Computed values

| compound | space group | case | method | result |
|---|---|---|---|---|
| PtInGa | F-43m | - | N12 | cell volume per atom 19.6 Å³ per atom |
| SrTeO4 | - | (100) film, thickness t ≈ 8 Å | hybrid DFT (HSE06) | theoretical band gap 2.98 eV |